DFT results

A Nb$_{Mo}$ center (site 1 of 3) in orthorhombic Mo$_{3}$Ti$_{5}$N$_{4}$ in #25 (1 in 6) was studied in HSE06, where its substitution energy equals -0.8 eV.
The (110) surface of CsClF in I4/mmm (9.0 Å film) was studied in r2SCAN, where its surface energy equals 0.1 J/m².
The (110) face of tetragonal Mg$_{3}$BN$_{3}$ (magnesium boron nitride) in #123 (6.5 Å film) was studied in BLYP (remark: doubtful: it includes the strain energy of another functional's geometry), where its surface energy equals 0.5 J/m².
orthorhombic Co$_{2}$VZr$_{3}$ in #42 was studied in r2SCAN, where its density of states within about 0.4 eV of the Fermi energy equals 1.216 states/eV per atom.
Within r²SCAN+rVV10, TaNbO5 in C2/m is found to have a theoretical largest energy gap near the Fermi level of 2.266 eV and a theoretical gap between the highest occupied and lowest unoccupied levels of 2.266 eV.
cubic GaNi$_{2}$Hf in #225 was studied in HSE06, where its theoretical E$_{gap}$ equals 0.0 eV.
Within HSE06, monoclinic GaNi$_{8}$Pt$_{2}$ (001) in #12 (10.9 Å film) is found to have a theoretical E$_{gap}$ of 0.0 eV.
orthorhombic K$_{2}$TeI$_{2}$Br$_{2}$ in #69 was studied in PBEsol+D3, where its compression modulus equals 14 GPa.